Simulation summary

When orthorhombic Sn$_{3}$Pd$_{6}$Sr$_{3}$AsP$_{2}$ in Fmm2 is calculated with optB88-vdW (remark: doubtful: it includes the strain energy of another functional's geometry), the mixing enthalpy with respect to I4mm SrPd$_{2}$SnP and I4mm SrPd$_{2}$SnAs is -4.912 meV/atom.